Simulation summary

Q: What does PBEsol give for L11 CuNi in R-3m (-1.2% (0001) biaxial strain)?
A: The lattice strain Δd/d$_0$ of the (0001) planes is 0.787 %.